Calculated properties

Compound  Case  Method  Remark  Segregation energy from a substitutional site in bulk Nb (negative if bound) (most stable site) [eV]
Co at the Σ5 (210)/[001] symmetric tilt GB in body-centred cubic Nb  0.98 nm² per solute atom  PBEsol  the same calculation in r2SCAN missed its lab check; the two sides sheared, so it depends on the coverage  -0.72